a-SiB2.909C0.409N0.227 (mass density 2.247 g cm⁻³)
functional: r2SCAN+rVV10
remark: a learned potential made the glass
Young's modulus: 197 GPa
mean bond length: 1.868 Å
formation energy: 0.230 eV/atom
pressure: -7.2 GPa

a-Hf–Ta–Si–Zr–O (12.7 at.% Hf, 9.2 at.% Ta, 5.1 at.% Si, 4.8 at.% Zr and 68.2 at.% O)
functional: r2SCAN+rVV10
remark: a learned potential made the glass
density: 7.278 g/cm³
Young's modulus: 115 GPa
mean coordination of the cations: 5.85
mean bond length: 2.018 Å
formation energy: -3.36 eV/atom

amorphous As41Se59
functional: r2SCAN+rVV10
remark: a learned potential made the glass
density: 4.465 g/cm³
Young's modulus: 15.4 GPa
mean coordination: 2.42
mean bond length: 2.428 Å
formation energy: -0.0386 eV/atom

FeYB metallic glass (atomic ratio Fe:Y:B = 59:13:28)
functional: r²SCAN
remark: a learned potential made the glass
density: 6.361 g/cm³
mean coordination: 11.4
mean bond length: 2.552 Å
formation energy: -0.0257 eV/atom

a-SiBN:H (15 at.% Si, 22 at.% B, 31 at.% N and 32 at.% H, mass density 2.492 g cm⁻³)
functional: r²SCAN
remark: a learned potential made the glass
static dielectric constant: 8.51

a-Zr–Ti–Te–O (16.7 at.% Zr, 10 at.% Ti, 6.7 at.% Te and 66.7 at.% O)
functional: r2SCAN+rVV10
remark: a learned potential made the glass
density: 5.002 g/cm³
Young's modulus: 102 GPa
mean coordination of the cations: 5.75
mean bond length: 2.052 Å
formation energy: -3.04 eV/atom

a-GeSbTeSe (atomic ratio Ge:Sb:Te:Se = 11:29:25:35)
functional: r2SCAN with HSE06's shift
remark: a learned potential made the glass
refractive index at 1550 nm: 3.906

amorphous Zn56In28Sn11Al5 oxide
functional: r2SCAN+rVV10
remark: a learned potential made the glass
density: 6.049 g/cm³
Young's modulus: 102 GPa
mean coordination of the cations: 4.81
mean bond length: 2.045 Å
formation energy: -1.74 eV/atom

amorphous As24Si20Se56
functional: r2SCAN+D3
remark: a learned potential made the glass
formation energy: -0.216 eV/atom

a-Si–B–O–N (31.1 at.% Si, 10.4 at.% B, 20.5 at.% O and 38.1 at.% N)
functional: r2SCAN with HSE06's shift
remark: a learned potential made the glass
calculated Tauc gap: 4.58 eV
refractive index at 633 nm: 1.801

a-Si–La–Ti–O (19.1 at.% Si, 8.7 at.% La, 7 at.% Ti and 65.2 at.% O)
functional: r2SCAN with HSE06's shift
remark: a learned potential made the glass
calculated Tauc gap: 4.55 eV
refractive index at 633 nm: 1.790

a-SnGe5SbTe3
functional: r2SCAN with HSE06's shift
remark: a learned potential made the glass; this method failed a lab check: Tauc gap, between like materials
calculated Tauc gap: 0.251 eV